First-principles data

When Bi2O3 (P21/c) is measured, the formation enthalpy is -573.9 kJ/mol. r2SCAN+D4 predicts that HP-Bi2O3 has a formation energy of -1.3 eV/atom.
DFT (r2SCAN) predicts that Ca2MgOsO6 in P21/c has a density of 5.67 g/cm³, an energy above competing phases of -48 meV/atom, a cohesive energy of 5.57 eV/atom and a states at Fermi level of 0.34 per eV per atom.
optB86b-vdW gives Cs3PdBr in Cmcm a density of 4.17 g/cm³ and an energy above competing phases of 88 meV/atom.
hybrid DFT (HSE06) predicts that K4WO4Te in Cm has a theoretical band gap of 3.0 eV.